Calculated properties

r²SCAN+rVV10 gives rhombohedral MnTi<sub>3</sub>Se<sub>8</sub> in R-3m a formation energy of -1.12 eV per atom.